Crystal & Space group & Functional & Remark & Alloy formation enthalpy from the Fm$\bar{3}$m parent compounds LaPo and YPo [meV atom⁻¹] \\
\hline
LaPo$_{4}$Y$_{3}$ & No. 221 & LDA+SOC & doubtful: it includes the strain energy of another functional's geometry & 20.62 \\
La3YPo4 & Pm-3m & HISS & doubtful: the cell and its end members may not have kept one structure & 21.15 \\